RPBE on rescaled r2SCAN geometries predicts that the pair formed by an off-center F_Mo substitutional defect and an interstitial B atom in molybdenum [Im3̄m] (108-site supercell) (remark: not checked against measurements; may include binding to the vacancy beside F; the interaction reaches far, so further shells and periodic images may matter; only an order of magnitude, with no vibrational entropy) has a log10 of the equilibrium pairing constant (the pairs' concentration over the product of the lone atoms', all per host atom, in dilute solution at 100 °C) of 22.6 and a log10 of the equilibrium pairing constant (the pairs' concentration over the product of the lone atoms', all per host atom, in dilute solution at 400 °C) of 12.4. PBEsol on rescaled r2SCAN geometries gives the Cu-O pair (Cu on Al's site and interstitial O) in Al [Fm-3m] (108-site supercell) (remark: not checked against measurements; may not be converged with the k-mesh; only an order of magnitude, with no vibrational entropy) a log10 of the equilibrium pairing constant (the pairs' concentration over the product of the lone atoms', all per host atom, in dilute solution at 100 °C) of 1.6. RPBE on rescaled r2SCAN geometries gives a pair of substitutional copper (replacing rhodium) and interstitial carbon atoms in elemental rhodium [Fm3̄m] (108-site supercell) (remark: not checked against measurements; only an order of magnitude, with no vibrational entropy) a log10 of the equilibrium pairing constant (the pairs' concentration over the product of the lone atoms', all per host atom, in dilute solution at 100 °C) of 2.8 and a log10 of the equilibrium pairing constant (the pairs' concentration over the product of the lone atoms', all per host atom, in dilute solution at 400 °C) of 2.1. r2SCAN predicts that the defect complex of Ga_Si with off-centre O_Ni in nickel monosilicide [Pnma] (MnP type structure, 96-site supercell) (remark: not checked against measurements; may include binding to the vacancy beside O; only an order of magnitude, with no vibrational entropy) has a log10 of the equilibrium pairing constant (the pairs' concentration over the product of the lone atoms', all per host atom, in dilute solution at 100 °C) of 3.1 and a log10 of the equilibrium pairing constant (the pairs' concentration over the product of the lone atoms', all per host atom, in dilute solution at 400 °C) of 2.1. RPBE on rescaled r2SCAN geometries gives the C-F pair (interstitial C and F off-centre on a vacant Ru site) in Ru (ruthenium) [No. 194] (96-atom host supercell) (remark: not checked against measurements; may include binding to the vacancy beside F; the interaction reaches far, so further shells and periodic images may matter; only an order of magnitude, with no vibrational entropy) a log10 of the equilibrium pairing constant (the pairs' concentration over the product of the lone atoms', all per host atom, in dilute solution at 100 °C) of 10.6 and a log10 of the equilibrium pairing constant (the pairs' concentration over the product of the lone atoms', all per host atom, in dilute solution at 400 °C) of 6.1. RPBE on rescaled r2SCAN geometries predicts that a pair of substitutional manganese (replacing copper) and interstitial oxygen atoms in copper [Fm3̄m] (108-site supercell) (remark: not checked against measurements; only an order of magnitude, with no vibrational entropy) has a log10 of the equilibrium pairing constant (the pairs' concentration over the product of the lone atoms', all per host atom, in dilute solution at 100 °C) of 7.3 and a log10 of the equilibrium pairing constant (the pairs' concentration over the product of the lone atoms', all per host atom, in dilute solution at 400 °C) of 4.4. PBEsol on rescaled r2SCAN geometries predicts that a pair of Mn atoms, each substituting for Cu, in copper dialuminide [I4/mcm] (θ phase structure, 96-site supercell) (remark: not checked against measurements; the functionals find different magnetic states; only an order of magnitude, with no vibrational entropy) has a log10 of the equilibrium pairing constant (the pairs' concentration over the product of the lone atoms', all per host atom, in dilute solution at 100 °C) of 5.5 and a log10 of the equilibrium pairing constant (the pairs' concentration over the product of the lone atoms', all per host atom, in dilute solution at 400 °C) of 3.3. PBEsol on rescaled r2SCAN geometries gives the H_i-O_i defect pair in ruthenium monoaluminide [Pm3̄m] (CsCl type structure, 108-site supercell) (remark: not checked against measurements; only an order of magnitude, with no vibrational entropy) a log10 of the equilibrium pairing constant (the pairs' concentration over the product of the lone atoms', all per host atom, in dilute solution at 100 °C) of 0.6 and a log10 of the equilibrium pairing constant (the pairs' concentration over the product of the lone atoms', all per host atom, in dilute solution at 400 °C) of 0.5.